Computed values

compound	symmetry	functional	result
tetragonal titanium niobium zinc nitride Ti2NbZnN	P4/mmm	r2SCAN	11 component of the elastic stiffness tensor in Voigt notation 349 GPa; 12 component of the elastic stiffness tensor in Voigt notation 123 GPa; 13 component of the elastic stiffness tensor in Voigt notation 96.2 GPa; 33 component of the elastic stiffness tensor in Voigt notation 347 GPa; 44 component of the elastic stiffness tensor in Voigt notation 34.2 GPa; 66 component of the elastic stiffness tensor in Voigt notation 120 GPa
tetragonal W-Cr-Al compound WCrAl2	P4mm	r2SCAN	Fermi-level DOS projected onto W 5d orbitals (per eV per W atom) 0.44; Fermi-level DOS projected onto Cr 3d orbitals (per eV per Cr atom) 0.78; Fermi-level DOS projected onto Al 3p orbitals (per eV per Al atom) 0.12